Compound & Symmetry & Case & Theory & Remark & Result \\
\hline
Ti3HfC4 & Cmmm & -3% biaxial strain in the (001) plane, other dimensions held & TM & - & near-Fermi-level density of states (DOS, window half-width ≈ 0.2 eV) 0.142 states/eV per atom; strain energy 41.71 meV/atom; average in-plane normal stress (+ tensile, − compressive) -21.97 GPa \\
TiPt₅P & P4/mmm & - & PBEsol+DMFT & - & largest local d moment surviving at long times in the paramagnet 0.219 Bohr magnetons; largest equal-time local magnetic moment of any d shell 1.562 Bohr magnetons; quasiparticle mass enhancement 1/Z 1.115 \\
C₄H₉NO₂Se & P-1 & - & r2SCANh & - & computed energy gap 4.99 eV \\
SiH4 & I-43m & - & HSE06+D3 & - & onset of the high-absorption region (α ≥ 10/μm) 8.297 eV; R(589 nm) 4.072 %; refractive index at 589 nm 1.506; extinction coefficient κ (λ = 589 nm) 0.000; refractive index at 193 nm 1.762; extinction coefficient κ (λ = 193 nm) 0.000 \\
Hf₃PtSe₈ & P1 & ordered P1 structure & rev-vdW-DF2 & doubtful: the gap is so narrow that the bands may be inverted & hole eff. mass (directional harmonic avg.) 0.416 m0 \\
In₅AlSb₃As₃ & P3m1 & - & r²SCAN & - & modulus of rigidity (Hill average) 25.91 GPa; modulus of elasticity (Hill average) 66.55 GPa; C11 90.26 GPa; C12 35.16 GPa; C13 28.34 GPa; C33 98.67 GPa \\
WNi₅Al₄ & P4/mmm & +1.5% isotropic strain within the (001) plane & GGA-PBEsol & - & volume 12.1 Å³/atom \\
AuPd4In & Cmmm & - & r2SCAN+rVV10 & - & near-Fermi-level density of states (DOS, window half-width ≈ 0.2 eV) 0.372 states/eV per atom \\